* GeSi2C2Sn (P3m1, No. 156), +3.6% biaxial strain in the (0001) plane, other dimensions held: PBE+D3(BJ) density of states within about 0.2 eV of the Fermi level 0.101 states/eV per atom
* Ga2InYO6 (Cm, No. 8), +2.4% uniaxial strain along [100]: PET-OMAD-S (machine-learned potential) volume 12.4 Å³ per atom
* Al3CuNi (P3m1, No. 156), at 10 GPa: DFT-PBEsol lattice constant a 3.968 Å, lattice constant c 4.787 Å, density 5.169 g/cm³, mean distance to the nearest neighbour 2.373 Å, shortest distance from Ni to its first shell of neighbours 2.354 Å, longest distance from Ni to its first shell of neighbours 2.685 Å
* δ′-niobium nitride (P6_3/mmc, No. 194): DFT-PBE density 8.188 g/cm³, mean distance to the nearest neighbour 2.234 Å, lattice constant a 2.925 Å, lattice constant c 5.850 Å, shortest distance from Nb to another atom 2.234 Å [experiment: a = 2.968, c = 5.535 Å (δ', anti-NiAs type, nominal formula, NbNx); NbN (phase not stated): density 8 g/cm³]
* alpha-silicon nitride: DFT-PBEsol density 3.159 g/cm³, mean distance to the nearest neighbour 1.732 Å, lattice constant a 7.774 Å, lattice constant c 5.635 Å, mean distance from the Si site to its 4 nearest neighbours 1.740 Å [experiment: density 3.2 g/cm³ (α, ceramic, hot pressed), a = 7.766, c = 5.615 Å (trigonal)]
* AlFeNiO4 (Imma, No. 74): DFT (r2SCAN) net magnetic moment 0.43 μB per atom [experiment: AlFeNiO4 (spinel, Fd-3m): saturation moment per atom 0.06 μB (0 K, quenched from 1623 K)]
* half-Heusler lithium zinc arsenide: DFT-PBEsol shear modulus (Hill average) 44.01 GPa, Young's modulus (Hill average) 106.2 GPa, elastic constant C11 110.0 GPa, elastic constant C12 35.58 GPa, elastic constant C44 49.22 GPa
* GaScO3 (P6_3/mmc, No. 194), +2.4% biaxial strain in the (11-20) plane, other dimensions held: DFT (r2SCAN) mean distance to the nearest neighbour 1.997 Å, shortest distance from Ga to its first shell of neighbours 1.917 Å, longest distance from Ga to its first shell of neighbours 1.995 Å